| compound | symmetry | functional | remark | magnetic moment [μ_B/atom] |
|---|---|---|---|---|
| Zn9Se8Cl2 | Pm, monoclinic | r2SCAN+rVV10 | - | 0.0 |
| Ac2ScAlO6 | R-3, rhombohedral | r2SCAN | - | 0.0 |
| copper(II) chromate (CuCrO4) | Imma, orthorhombic | r2SCAN+U | - | 0.0 |
| Cs2Hg3Te4 | Ibam, orthorhombic | r2SCAN+rVV10 | - | 0.0 |
| ScIn2F7 | Cm, monoclinic | r2SCAN | - | 0.0 |
| MoSn15Ge8Si8 | C2, monoclinic | r2SCAN | - | 0.0 |
| OsSeS | P2_13, cubic | r2SCAN | - | 0.0 |
| Tb2Br3 | C2/m | r2SCAN+rVV10 | 4f moments left out | 0.0 |
| EuICl | Pmmn | r2SCAN+rVV10 | the magnetic order is undecided | 2.3 |
| SrVSi2O6 | C2/c | r2SCAN | - | 0.0 |
| Na6O(SO4)2 | Fm-3m, cubic | r2SCAN | - | 0.0 |
| SrSn2Bi | P4/mmm, tetragonal | r2SCAN+rVV10 | - | 0.0 |
| YScSeS | R3m, rhombohedral | r2SCAN | - | 0.0 |
| Mn2Co3Al | Cmmm, orthorhombic | r2SCAN | - | 1.3 |
| KHf12B16Bi7 | Pm, monoclinic | r2SCAN+rVV10 | - | 0.0 |
| LaY2Ni2CuSi5Se | Pmmn | r2SCAN | - | 0.0 |